| Formula | Case | Theory | Remark | ¹⁷O NMR quadrupolar coupling parameter C_Q [MHz] | Electric field gradient asymmetry parameter |
|---|---|---|---|---|---|
| low-density non-crystalline InGaZnO$_{4}$ (mass density 4.75 g/cm³) | O atom (bonded to 2 Ga and 1 Zn; 2.79 Å from the defect) at an O vacancy holding one H (charge -1; as H on metal; the missing O was bonded to 1 In, 1 Ga and 1 Zn; nearest metals Zn at 1.6 Å, Ga at 2.0 Å, In at 2.5 Å, Ga at 3.2 Å and Zn at 3.7 Å) | r2SCAN | such values missed their lab check; a learned potential made the glass; metals trap two of the electrons, and in HSE06 such forms are almost never as stable as charge +1 | 4.88 | 0.59 |